| compound | symmetry | case | method | remark | result |
|---|---|---|---|---|---|
| C6H6N2O2Te | P-1 | - | rVV10 | - | hole effective mass (harmonic mean over directions) 2.165 m₀ |
| SnMgS<sub>2</sub> | I-42d | - | DFT-PBEsol | - | hole effective mass (harmonic mean over directions) 0.724 m₀ |
| La<sub>2</sub>GeCl<sub>2</sub> | R-3m | biaxially strained by +1.6% in the (0001) plane | r2SCAN+D3(BJ) | - | hole effective mass (harmonic mean over directions) 0.874 m₀; total energy per atom referenced to zero strain 4.136 meV atom⁻¹; ⟨σ<sub>∥</sub>⟩ (tension positive) 1.408 GPa |
| Ga<sub>7</sub>N<sub>2</sub>P<sub>5</sub> | I-4m2 | uniaxial [001] strain of +0.75% | DFT-PBEsol | - | hole effective mass (harmonic mean over directions) 0.158 m₀; total energy per atom referenced to zero strain 0.303 meV atom⁻¹; σ (uniaxial, tension positive) 0.774 GPa |
| KBaSrO<sub>6</sub>At | F-43m | - | hybrid DFT (HSE06) | doubtful | hole effective mass (harmonic mean over directions) 2.090 m₀ |
| NaO2Cl | Cmcm | - | DFT (r2SCAN) | - | hole effective mass (harmonic mean over directions) 2.186 m₀ |
| Nb<sub>2</sub>Co<sub>2</sub>GaBi | I-42d | - | DFT (r2SCAN) | doubtful | hole effective mass (harmonic mean over directions) 0.807 m₀ |
| C6H18Cl4P2Si | P21/c | at 0.5 GPa | r2SCAN+D3(BJ) | doubtful | hole effective mass (harmonic mean over directions) 3.180 m₀ |
| Al4B2N4AsP | Cm | - | DFT-PBEsol | - | hole effective mass (harmonic mean over directions) 0.394 m₀; arithmetic mean of the Voigt and Reuss shear moduli 98.68 GPa; Hill Young's modulus E<sub>H</sub> 249.2 GPa; Voigt-Reuss-Hill Poisson ratio ν<sub>VRH</sub> 0.263; empirical Vickers hardness estimate 14.90 GPa |
| Mg8SeTe7 | Pmm2 | - | DFT-PBEsol | - | hole effective mass (harmonic mean over directions) 0.419 m₀ |
| ZnSc<sub>2</sub>SnO<sub>6</sub> | R3 | in the ZnIn<sub>2</sub>SnO<sub>6</sub> lattice | DFT (LDA) | - | hole effective mass (harmonic mean over directions) 1.824 m₀ |
| CBr<sub>2</sub>Se<sub>4</sub> | Pna2<sub>1</sub> | - | r2SCAN+rVV10 | - | hole effective mass (harmonic mean over directions) 3.014 m₀ |
| rhodochrosite (MnCO3) | R-3c | - | DFT (r2SCAN) | doubtful | hole effective mass (harmonic mean over directions) 3.507 m₀ |
| carbon dioxide-I | - | - | DFT (LDA) | doubtful | hole effective mass (harmonic mean over directions) 3.621 m₀ |
| C4H5N3O2 | P1 | +3% uniaxial strain along [100], other dimensions held | r2SCAN+rVV10 | - | hole effective mass (harmonic mean over directions) 1.517 m₀ |
| monoclinic Ag3K2CsC6 | C2/m | cell parameters taken from RbK2Ag3C6 | EV93 | doubtful | hole effective mass (harmonic mean over directions) 1.089 m₀ |